PBEsol + Boltzmann transport with a constant mean free path run on LaNi2Si (R-3m), r2SCAN structure (remark: the same calculation in r2SCAN missed its lab check; so anisotropic that a polycrystal's value can lie far from the mean) finished: ordinary RH at 295 K (H ∥ a, low-field limit, negative if electron-like) = 0.584 ×10⁻¹⁰ m³/C, ordinary weak-field Hall coefficient at 295 K with the field along the c axis (negative for electron-like carriers) = 2.50 ×10⁻¹⁰ m³/C, directional mean of the ordinary Hall coefficient for ωcτ ≪ 1 at 295 K (RH < 0 for electrons) = 1.22 ×10⁻¹⁰ m³/C
HSE06 + Boltzmann transport with a constant relaxation time run on Mo3Pt2N (P4132), r2SCAN structure (remark: the same calculation in r2SCAN missed its lab check on Hall coefficients for a constant mean free path) finished: normal Hall coefficient at 295 K (low field, negative for n-type conduction) = 22.0 ×10⁻¹⁰ m³/C
r2SCAN + Boltzmann transport with a constant relaxation time run on LuPdGa2 (Cmcm), r2SCAN structure, axes a < c < b (remark: this method missed its lab check on Hall coefficients for a constant mean free path) finished: ordinary RH at 295 K (H ∥ a, low-field limit, negative if electron-like) = 2.64 ×10⁻¹⁰ m³/C, weak-field ordinary Hall coefficient at 295 K with the magnetic field along the b axis = 5.36 ×10⁻¹⁰ m³/C, ordinary weak-field Hall coefficient at 295 K with the field along the c axis (negative for electron-like carriers) = 4.07 ×10⁻¹⁰ m³/C, directional mean of the ordinary Hall coefficient for ωcτ ≪ 1 at 295 K (RH < 0 for electrons) = 4.02 ×10⁻¹⁰ m³/C
PBEsol + Boltzmann transport with a constant relaxation time run on Rb2SbBr6 (rubidium hexabromoantimonate(IV)) (Fm-3m), r2SCAN structure (remark: the same calculation in r2SCAN missed its lab check on Hall coefficients for a constant mean free path; without dispersion, so weakly bound layers or chains may lie too far apart) finished: normal Hall coefficient at 295 K (low field, negative for n-type conduction) = -9.68 ×10⁻¹⁰ m³/C